compound & space group & system & theory & remark & result \\
\hline
zircon-type HoAsO4(310) & - & - & r²SCAN+rVV10 & - & surface energy σ 1.11 J/m² \\
Ca4Bi2O9 & P-3c1 & - & HSE06 & - & theoretical minimum vertical gap between the valence and conduction bands 3.39 eV; bandgap calculated with spin–orbit coupling (SOC) 3.34 eV; calculated density 5.56 g cm⁻³; energy relative to competing phases -34 meV per atom \\
GeSiS4 & I-4 & - & r²SCAN+rVV10 with independent particles and HSE06's gap, where absorption reaches 1 per μm & by direct transitions alone, 0.44 eV above the indirect gap & threshold energy hν for an absorption coefficient of 1 per micron 3.92 eV \\
Ba3Ag3Cd8(100) & Immm & - & r2SCAN & - & surface energy σ 0.61 J/m² \\
GaGeO3 & P-31m & - & Slack's formula on r²SCAN's elastic constants & - & κL (Slack, 300 K) 7.7 W/(m·K) \\
LaMnSbO6 & P-31c & - & r2SCAN & - & magnetic moment 0.00 μB/atom \\
Y4Ir7Si6 & Im-3m & - & r2SCAN & - & root-mean-square Fermi speed ⟨v_F²⟩^(1/2) 3.40 10⁵ m/s; plasma frequency ωp along a 2.61 eV; plasma frequency ωp along b 2.61 eV; c-axis plasma frequency 2.61 eV \\
Li4BaPd2(201) & P42/mnm & - & r2SCAN & - & surface energy σ 0.64 J/m² \\
Rb2Cd2Si2O7 & C2/c & (11-1) surface & r²SCAN+rVV10 & - & VBM depth below vacuum 4.68 eV \\
PaTaO5 & C2/c & - & r²SCAN with independent particles and HSE06's gap, at long wavelengths & - & zero-frequency birefringence at the independent-particle level 0.128; long-wavelength refractive index (IPA) 2.11 \\
La2CdIn5 & P4/mmm & - & r²SCAN+rVV10 & - & average volume per atom 26.4 Å³/atom \\
NaFeW2O8 & P2/c & - & r²SCAN+U & - & modulus of rigidity (G) 50 GPa; modulus of elasticity 129 GPa \\
Li4BiFeTe2O12 & P1 & - & harmonic phonons (r²SCAN, with PBEsol+U's Born charges) & - & r2SCAN zero-point vibrational energy 70.6 meV per atom; maximum phonon frequency (r2SCAN) 762 cm^-1; softest cell-doubling zone-boundary phonon in r2SCAN (imaginary frequencies given as negative) 60 cm^-1; upper-to-lower edge frequency ratio of the lowest phonon band gap (r2SCAN, 1 if no gap) 1.05; volumetric heat capacity at 298 K in the harmonic approximation (r2SCAN) 2.967 MJ/(m³·K) \\
antiperovskite Sr3PbO & Pm-3m & - & r2SCAN & - & magnetic moment 0.00 μB/atom \\
half-Heusler YPtSb & - & - & r2SCAN & - & modulus of rigidity (G) 53 GPa; modulus of elasticity 136 GPa \\
MgCdSe2 & P-4m2 & - & r²SCANh & - & high-frequency relative permittivity 4.99; lowest optical phonon frequency ω_opt(Γ) 63 cm^-1; max. Gamma-point phonon frequency (incl. LO/TO splitting) 321 cm^-1 \\
Ti3Pd2 & P4/mmm & - & r2SCAN & - & theoretical E_gap 0.00 eV \\
MgIn2O4 & Fd-3m & temperature: 300, grain: 50 & Boltzmann equation in PET-MAD, on a structure that the potential relaxed and DFT didn't & - & off-diagonal fraction κOD/κL at 300 K (phonon Boltzmann transport, MLFF) 2.36 %; fractional four-phonon scattering rate Γ4/Γ_tot of heat-carrying phonons at 300 K from the Boltzmann transport equation (BTE) using an ML interatomic potential 4.0 %; phonon MFP at 50% of cumulative κL at 300 K from the Boltzmann transport equation with an MLIP 186.6 nm; phonon thermal conductivity along a at 300 K from the BTE with MLIP force constants 24.49 W/(m·K); κph,b (300 K, MLIP + BTE) 24.49 W/(m·K); c-axis κ_lat at 300 K from Boltzmann transport with a machine-learned force field 24.49 W/(m·K) \\
NbSb3O7 & P-1 & - & r²SCAN+rVV10 & - & modulus of rigidity (G) 23 GPa; modulus of elasticity 57 GPa \\
Sr3Mg2Sb4 & C2/m & - & r²SCAN+rVV10 & - & photon-energy span of the hyperbolic band 0.09 eV; metric chroma (C*) 5; CIE 1976 lightness (L*) 66.5; colour coordinate a* -1; colour coordinate b* -5; solar absorptance αs (flat surface) 68 % \\
Cu2AlBS4 & I-4 & - & r2SCAN & - & phonon thermal conductivity along the c axis at 300 K from r2SCAN Boltzmann transport calculations 8.01 W/(m·K) \\
RuB4 & Pmmn & - & phonons alone in r²SCAN, at 300 K & - & electron λ_mfp (300 K, r2SCAN, any SOC correction applied) 22.4 nm; phonon contribution to the electrical resistivity at 300 K 24.26 μΩ cm \\
Ti5Bi4 & I4/m & - & r2SCAN & - & calculated density 8.28 g cm⁻³; energy relative to competing phases -22 meV per atom; E_coh 3.88 eV per atom; DOS at the Fermi level 0.54 per eV per atom \\
Ca2B6O11 & P21/c & (001) surface & r2SCAN & - & surface energy σ 0.86 J/m² \\